{"compound": "InGaZnO₄ in a low-density amorphous state at 5.24 g/cm³", "system": "O atom (neighbours Ga at 1.85 Å (which has 4 O), Ga at 1.86 Å (4 O), In at 2.14 Å (5 O)), pristine, quenched model 7", "method": "DFT-r2SCAN", "remark": "not checked against measurements; a learned potential made the glass", "initial-state oxygen 1s core-electron binding energy minus its mean value in the film without defects [eV]": 0.28}